* lithium oxide LiO2 in R-3m, No. 166: r²SCAN calculated VBM–CBM gap 0.00 eV
* MnFeIn2O6 in P21/c: HSE06 calculated VBM–CBM gap 2.24 eV
* NaAgFe2S4 in Pc: HSE06 calculated VBM–CBM gap 2.11 eV
* zirconium boride Zr5B4 in P-6m2, No. 187: r²SCAN calculated VBM–CBM gap 0.00 eV